| crystal | symmetry | system | functional | remark | result | measured |
|---|---|---|---|---|---|---|
| L10 NiFe | - | - | r2SCAN meta-GGA | - | DOS within ~0.4 eV of E_F 0.557 states/eV per atom; DOS spin polarization near E_F -55.40 %; maximum atom-resolved spin moment 2.902 μB | Fe0.5Ni0.5 (alloy, Fm-3m): ordered moment = 2.6 μB (for Fe, neutron diffraction and magnetometry) |
| SnGeSi5C5 | Cm, #8 | - | r2SCAN meta-GGA | - | DOS within ~0.4 eV of E_F 0.138 states/eV per atom | - |
| Mn3W | Fm-3m, #225 | - | GGA-PBEsol | - | DOS within ~0.4 eV of E_F 1.219 states/eV per atom; DOS spin polarization near E_F 61.84 %; maximum atom-resolved spin moment 2.464 μB | - |
| TaMoS2Se2 | P-6m2, #187 | Nb_Ta, site fraction 1/4 | PBE+D3(BJ) | doubtful | DOS within ~0.4 eV of E_F 0.389 states/eV per atom | - |
| CuSn3O4 | P4mm, #99 | - | rev-vdW-DF2 | - | DOS within ~0.4 eV of E_F 0.200 states/eV per atom | - |
| NbWS2Se2 | P-6m2 | neutral Li interstitial, 24-atom cell | PBE+D3(BJ) | - | DOS within ~0.4 eV of E_F 0.331 states/eV per atom | - |
| Si7C | R3, #146 | - | r2SCAN meta-GGA | - | DOS within ~0.4 eV of E_F 0.111 states/eV per atom | - |
| D022 TiAl3 | I4/mmm | Hf substituting for Ti, 1 in 9 | r2SCAN meta-GGA | - | DOS within ~0.4 eV of E_F 0.399 states/eV per atom | - |
| NbWS4 | - | V_S^{0} (next to 2 Nb and 1 W) in a sheet, cell size N_atoms = 36 | GGA-PBEsol | - | DOS within ~0.4 eV of E_F 0.458 states/eV per atom | - |
| ordered Hf0.125Ti0.875Si | Pm, #6 | - | GGA-PBEsol | - | DOS within ~0.4 eV of E_F 0.407 states/eV per atom | - |
| MoRu3 | P6_3/mmc, #194 | V_Ru^{0}, cell size N_atoms = 24 | r2SCAN meta-GGA | - | DOS within ~0.4 eV of E_F 0.956 states/eV per atom | - |
| NbReSi | P31m | - | AM05 | - | DOS within ~0.4 eV of E_F 0.588 states/eV per atom | - |
| Fe3Ru | Pm-3m, #221 | - | GGA-PBEsol | doubtful | DOS within ~0.4 eV of E_F 1.508 states/eV per atom; Voigt–Reuss–Hill shear modulus 179.3 GPa; modulus of elasticity (Hill average) 453.7 GPa; maximum zone-centre phonon frequency ω_max of the modelled cell 196.4 1/cm; enthalpy of mixing ΔH_mix with respect to pure Fm-3m ruthenium and Fm-3m iron 31.60 meV/atom; Hill-averaged Poisson ratio 0.265 | - |
| Ge7C | P-43m, #215 | - | RPBE | - | DOS within ~0.4 eV of E_F 0.098 states/eV per atom | - |
| TiNbCo4 | F-43m, #216 | Nb_Ti^{0}, cell size N_atoms = 24 | GGA-PBE | - | DOS within ~0.4 eV of E_F 1.456 states/eV per atom; DOS spin polarization near E_F -6.93 %; total magnetization of the cell 4.334 μB; maximum atom-resolved spin moment 0.294 μB | - |
| LiBC5 | Amm2, #38 | Ni_Li, doped with 25% nickel | GGA-PBEsol | - | DOS within ~0.4 eV of E_F 0.117 states/eV per atom; DOS spin polarization near E_F -31.54 %; total magnetization of the cell 0.526 μB; maximum atom-resolved spin moment 0.400 μB | - |
| CSi3 | P3m1, #156 | -0.5% biaxial strain in the (0001) plane | r2SCAN meta-GGA | doubtful | DOS within ~0.4 eV of E_F 0.184 states/eV per atom | - |
| Ti2TaNbRu4 | R-3m, #166 | W_Nb, site fraction 1/4 | r2SCAN meta-GGA | - | DOS within ~0.4 eV of E_F 1.071 states/eV per atom | - |
| zirconium trialuminide | C2/m, #12 | Zn_Al (site 3 of 3), site fraction 1/24 | r2SCAN meta-GGA | - | DOS within ~0.4 eV of E_F 0.242 states/eV per atom | - |
| Ti2CoPtSi2 | P2_1/m, #11 | - | GGA-PBEsol | - | DOS within ~0.4 eV of E_F 0.656 states/eV per atom | - |
| Ta3WN4 | P-6m2, #187 | - | MS2 | - | DOS within ~0.4 eV of E_F 0.276 states/eV per atom | - |
| Ti3CrN4 | P4/mmm | - | GGA-PBEsol | - | DOS within ~0.4 eV of E_F 0.438 states/eV per atom; maximum atom-resolved spin moment 2.053 μB | - |
| V2MoReS8 | - | free-standing 2D crystal | PBE+SOC | doubtful | DOS within ~0.4 eV of E_F 0.298 states/eV per atom | - |
| NbWCrN3 | P3m1, #156 | Sb_Nb (site 1 of 2), doped with 25% antimony | GGA-PBEsol | - | DOS within ~0.4 eV of E_F 0.501 states/eV per atom; DOS spin polarization near E_F 10.89 % | - |
| iron(II,III) oxide | F-43m, #216 | - | r2SCAN meta-GGA | - | DOS within ~0.4 eV of E_F 0.413 states/eV per atom; DOS spin polarization near E_F -95.04 %; maximum atom-resolved spin moment 3.714 μB | Fe3O4 (Fd-3m): ordered moment = 3.82 μB (for Fe, A site, polarized neutron diffraction) |
| LiFe6SiGe3 | R3m | - | GGA-PBEsol | - | DOS within ~0.4 eV of E_F 0.744 states/eV per atom; DOS spin polarization near E_F -54.35 %; maximum atom-resolved spin moment 1.574 μB; ΔH_mix relative to LiFe6Ge4 (R-3m) and LiFe6Si4 (R-3m) -2.321 meV/atom | - |
| Ba2HfNbO6 | P4/mmm, #123 | O_i^{0}, cell size N_atoms = 30 | GGA-PBEsol | - | DOS within ~0.4 eV of E_F 0.064 states/eV per atom | - |
| TaWMo2Se8 | P3m1, #156 | Li_i^{0}, cell size N_atoms = 36 | DFT-LDA | - | DOS within ~0.4 eV of E_F 0.320 states/eV per atom | - |
| Li3Al2 | R-3m, #166 | Zn_Al, doped with 25% zinc | DFT-LDA | - | DOS within ~0.4 eV of E_F 0.241 states/eV per atom | - |
| ZrGa2-type TiAl2 | - | - | GGA-PBEsol | - | DOS within ~0.4 eV of E_F 0.486 states/eV per atom | - |
| Sn2GeSi | R3m | - | DFT-LDA | - | DOS within ~0.4 eV of E_F 0.196 states/eV per atom | - |
| VMn | Pm-3m | Mo substituting for Mn, 12.5% Mo | GGA-PBE | - | DOS within ~0.4 eV of E_F 0.559 states/eV per atom; DOS spin polarization near E_F -12.14 %; total magnetization of the cell 0.706 μB | - |